First-principles data

tetragonal ordered Mg$_{0.5}$Cd$_{0.25}$Zn$_{0.25}$O (#123) was studied in r²SCAN, where its mean atomic volume equals 10.7 A^3/atom.
monoclinic Ag$_2$BiPS$_4$ (#12) was studied in GGA-PBEsol, where its E$_{form}$ equals -0.09 eV atom⁻¹.